Crystal & Symmetry & Case & Method & Remark & Result \\
\hline
RuTi & Pm$\bar{3}$m, cubic & migration of the H interstitial & PBEsol on rescaled r²SCAN geometries & not checked against measurements & migration barrier for 3D diffusion without ZPE correction 0.31 eV; E$_m$ for 3D diffusion (incl. r2SCAN ZPE) 0.29 eV \\
amorphous In-Ga-Zn-O (In:Ga:Zn = 10:1:1) & - & O atom (bonded to 3 In and 1 Zn at 2.11 to 2.18 Å), defect-free, melt-quenched sample 1 & r²SCAN with semicore states & such values missed their lab check; a learned potential made the glass & ¹⁷O quadrupole coupling constant (C_Q) 1.71 MHz \\